We ran rev-vdW-DF2 on cyclo[CH(SiI2)CHCHCHCH] adsorbed on Si-terminated ZrSi2(021) (axes c < a < b) (remark: some starts fell apart, so it may be short-lived) and found that its d_min(I–Zr), adsorbate I to surface Zr is 3.28 Å, its minimum Si-Si bond length between adsorbate and surface is 2.29 Å, its d_min(C–Si), adsorbate C to surface Si is 1.96 Å, its d_min(C–Zr), adsorbate C to surface Zr is 2.64 Å, its longest I-Si bond length in the adsorbate is 2.55 Å and its intra-adsorbate Si–C bond length is 1.91 Å.